formula & symmetry & case & functional & result \\
\hline
TiIr$_4$Al$_5$ & P4/mmm & - & r2SCAN & near-Fermi-level density of states (DOS, window half-width ≈ 0.2 eV) 0.279 states/eV per atom \\
CaPdAlSi$_2$ & I-4m2 & +1.2% biaxial strain in the (100) plane & optB88-vdW & near-Fermi-level density of states (DOS, window half-width ≈ 0.2 eV) 0.226 states/eV per atom; E$_{strained}$ − E$_{unstrained}$ 2.886 meV/atom; direction-averaged in-plane stress σ$_{ip}$ (positive for tension) 2.172 GPa \\
VWCu$_2$ & Cmmm & on the lattice of VWIr2 & TPSS & near-Fermi-level density of states (DOS, window half-width ≈ 0.2 eV) 1.106 states/eV per atom; Fermi-surface average of v$_F$ 2.726 10⁵ m/s \\
ZrAlC$_2$ & P4/mmm & - & PBEsol & near-Fermi-level density of states (DOS, window half-width ≈ 0.2 eV) 0.597 states/eV per atom; Fermi-surface average of v$_F$ 4.516 10⁵ m/s; isotropic shear modulus μ (Hill approximation) 106.9 GPa; Young's modulus (Voigt–Reuss–Hill average) 272.1 GPa; elastic constant C$_{11}$ 361.3 GPa; elastic constant C$_{12}$ 137.1 GPa \\
LaIrAl & P-62m & - & MN12-L & near-Fermi-level density of states (DOS, window half-width ≈ 0.2 eV) 0.665 states/eV per atom \\
Hf2VSi2Ge & Cmmm & - & LDA & near-Fermi-level density of states (DOS, window half-width ≈ 0.2 eV) 0.762 states/eV per atom \\
SrZrPd2 & P4/mmm & -1.5% biaxial strain in the (001) plane & rSCAN & near-Fermi-level density of states (DOS, window half-width ≈ 0.2 eV) 0.631 states/eV per atom; Fermi-surface average of v$_F$ 4.285 10⁵ m/s \\
LaAuZnP2 & P3m1 & - & LDA & near-Fermi-level density of states (DOS, window half-width ≈ 0.2 eV) 0.070 states/eV per atom \\
Ga$_3$AlN$_2$P$_2$ & P3m1 & - & r2SCAN & near-Fermi-level density of states (DOS, window half-width ≈ 0.2 eV) 0.059 states/eV per atom \\
MgScCu$_4$ & F-43m & +2% uniaxial strain along [111] & WC & near-Fermi-level density of states (DOS, window half-width ≈ 0.2 eV) 0.534 states/eV per atom \\
Hf3TaCN3 & Immm & - & r2SCAN & near-Fermi-level density of states (DOS, window half-width ≈ 0.2 eV) 0.272 states/eV per atom \\
Y$_3$As$_2$Bi & P-3m1 & +1.6% biaxial strain in the (0001) plane & LDA & near-Fermi-level density of states (DOS, window half-width ≈ 0.2 eV) 0.187 states/eV per atom \\